Computed values

PET-MAD-S 1.6 (machine-learned potential) predicts that CuAgHgSnS4 in I-4 (+2.25% biaxial strain in the (001) plane, other dimensions held) has an E_strain of 9.076 meV atom⁻¹ and a mean in-plane stress (negative in compression) of 2.690 GPa.